| Crystal | Symmetry | Functional | Result | experiment |
|---|---|---|---|---|
| NH4FeS2 | C2/c, #15 | r2SCAN+rVV10 | largest local moment 3.24 μ_B; saturation magnetization 0.00 T; energy of the lowest non-ferromagnetic order relative to the ferromagnetic state -556 meV per magnetic atom | - |
| Sr2RuH6 | Fm-3m, #225 | PBE | modulus of rigidity 32 GPa; modulus of elasticity 78 GPa | - |
| barium manganate(VI) (BaMnO4) | I41/amd, #141 | PBE | enthalpy of formation -2.1 eV per atom | BaMnO4 (Pnma): formation enthalpy = -282 kcal/mol |
| Li7Ag5Se6 | C2, #5 | r2SCAN | magnetic moment per atom 0.0 μ_B/atom | - |